Calculated properties

Calculations on an ordered monolayer of the sulfonic acid C12H26O3S (R-SO3H → RSO3* + ½ H2, R = dodecyl) on clean Al(111) (4.84 molecules per nm², 1 per cell) with optB88-vdW on rev-vdW-DF2 geometries (remark: this kind of calculation missed its lab check; such changes were mostly too negative; noisy by about 0.05 eV; a thicker slab binds a little more weakly) yield a work function shift relative to the uncoated surface of -1.94 eV.